DFT results

## Cu substitution for Al at the Al-terminated θ-CuAl2(001) ∥ N-terminated WC-type TaN(0001) CSL interface, one antisite in an interface area of 1.08 nm², surface-cell ratio 3:15, relative rotation 15°, mismatch accommodated in TaN (0.1%, -3.7%)
r2SCAN results
remark: not checked against measurements; an idealized interface, with no sites tried inside the TaN; the fracture surfaces are metastable; the conductor would break within itself first
antisite segregation energy to the free CuAl2 fracture surface relative to a substitutional site in bulk CuAl2 (negative if bound): -1.36 eV